ωB97X-D3(BJ) predicts that the gas-phase insertion Ta(CH3)3Cl2 + SiH2 → Ta(SiH2CH3)(CH3)2Cl2 has an activation entropy at 298 K and 1 bar relative to the separated reactants on the singlet surface of -150.7 J/(mol K) and a ΔZPE‡ (singlet, relative to separated reactants) of 9.4 kJ/mol.

ωB97X-D3(BJ) (ωB97X-V for some structures) gives the reaction NiCl$_2$(g) + Si$_2$H$_6$(g) → Ni(SiH$_3$)Cl(g) + SiH$_3$Cl(g) a ΔS$_{act}$ at 298 K and 1 bar (triplet PES, separated reactants as reference) of -146.9 J/(mol K) and a change in zero-point energy on going from the free reactants to the triplet transition state of 5.0 kJ/mol.